{"formula": "(001)-oriented polar orthorhombic Hf0.5Zr0.5O2 (space group Pca2_1) between short-circuited (110)-oriented molybdenum electrodes", "case": "t = 8 cation layers, ordered alloy, bcc Mo strained to film, monodomain, abrupt interfaces, P = 0 for cubic fluorite, +1/2 H per outermost cation at top interface, P up (toward top)", "xc": "r²SCAN+rVV10", "remark": "not checked against measurements", "out-of-plane electric field in the film (negative if it opposes the polarization) [MV/cm]": 1.7}
{"formula": "(111)-oriented polar orthorhombic HfO2 (space group Pca2_1) between short-circuited (0001)-oriented ruthenium electrodes", "case": "abrupt-interface single-domain slab with 8 cation planes, film lattice imposed in plane on hcp Ru, zero of polarization at cubic fluorite", "xc": "PBEsol on r²SCAN+rVV10 geometries", "remark": "not checked against measurements", "out-of-plane electric field in the film (negative if it opposes the polarization) [MV/cm]": 1.1}
{"formula": "wurtzite Al0.67Sc0.33N(0001) film sandwiched between two Mo(110) electrodes under short-circuit boundary conditions", "case": "8 cation planes thick, ordered alloy with zigzag chains of the rarer cation, bcc Mo strained to fit the film, abrupt single-domain model, with Sc in place of all the outermost cations at its top interface, polarized toward the top interface", "xc": "r²SCAN+rVV10", "remark": "not checked against measurements", "out-of-plane electric field in the film (negative if it opposes the polarization) [MV/cm]": 7.2}
{"formula": "(001)-oriented o-ZrO2 (Pca2_1) between two shorted LaNiO3(001) electrodes terminated by NiO2 planes", "case": "8 cation planes, Pm-3m perovskite LaNiO3 strained to fit the film, abrupt monodomain, fluorite (cubic) polarization reference", "xc": "PBEsol on r²SCAN+rVV10 geometries", "remark": "not checked against measurements; the electrode is strained by up to 5.7%; an electrode reconstructed; sensitive to spin; carriers spilled into the film in r2SCAN+rVV10, so barriers and fields reflect a pinned band edge, not the interface", "out-of-plane electric field in the film (negative if it opposes the polarization) [MV/cm]": 0.1}